Simulation summary

formula  space group  case  theory  remark  result
Cl1 F1 Li2  P3m1  -  RPBE  doubtful: it includes the strain energy of another functional's geometry  heat of formation -2.25 eV per atom
As2 S3  P2$_1$/c  two-dimensional (2D) nanosheet, 1 ML  r2SCAN+rVV10  -  VBM depth below vacuum 6.04 eV
ordered MgS$_{0.5}$Se$_{0.5}$  R-3m  -  HSE06  -  calculated bandgap 2.90 eV
Ti8CN7  Cmmm  P substituting for N (site 1 of 3), 14.3% P  r2SCAN  -  DOS near E$_F$ (about ±0.4 eV) 0.412 states/eV per atom
TiMoAl4  Amm2  neutral Al vacancy (site 2 of 4), under -1% of biaxial strain in the (010) plane (on the ordered crystal's own axes), 36-atom cell, from the pure elements  PET-OMat-S (machine-learned potential)  -  defect formation energy 1.30 eV
AlIn3As4  P-43m  -  PBE  -  calculated largest energy gap near the Fermi level 0.272 eV; calculated energy gap between occupied and unoccupied states 0.272 eV
tarbuttite (HZn$_2$PO$_5$)  -  -  PBEsol  -  heat of formation -1.80 eV per atom
TiIrO4  Cmmm  neutral Ir vacancy, 24-atom cell  revPBE  -  DOS near E$_F$ (about ±0.4 eV) 0.523 states/eV per atom
Mo1 O1 Se1(001) surface  P2$_1$3  5.6-Å-thick slab  r2SCAN  doubtful: the cells may differ in a second way, such as a distortion that only some of them made, so their differences needn't come from the stated change  electron affinity 4.69 eV
As2 Ga1 In2 Sb1(010) surface  Imm2  6.4-Å-thick slab  HSE06+D3(BJ)  -  calculated smallest direct gap 1.276 eV
Pd4 S1(001) surface  P-42$_1$c  5.5-Å-thick slab  r2SCAN  -  average nearest-neighbour interatomic distance 2.270 Å; separation of the film's two opposite outermost atomic planes 4.927 Å; minimum distance between any two atoms 2.250 Å
Br6 Cr1 Ti1  -  two-dimensional (2D) nanosheet  PET-OMat-S (machine-learned potential)  -  heat of formation -1.18 eV per atom
Cu3 Sn1(0001) surface  P6$_3$/mmc  4.3-Å-thick slab  PBE  -  surface energy per unit area 0.89 J m-2
C2 Nb1 Zr1  R-3m  scandium incorporated on the zirconium sublattice, 14.3% Sc-doped  SCAN  -  DOS near E$_F$ (about ±0.4 eV) 0.286 states/eV per atom
Cl2 K1 Tl1  P4/mmm  -  PBE  -  ω$_{max}$(Γ) of the simulation cell 120.4 cm-1; energy relative to the composition-weighted average of KCl and TlCl in their Fm-3m forms -4.257 meV per atom
ordered Ti$_3$In$_{0.5}$Al$_{0.5}$C  P4/mmm  neutral titanium-site vacancy (site 3 of 3), simulation box of 30 atoms  PBEsol  doubtful: the average over energy may be far from the value at the Fermi level itself, and can even change the other way  DOS near E$_F$ (about ±0.4 eV) 0.662 states/eV per atom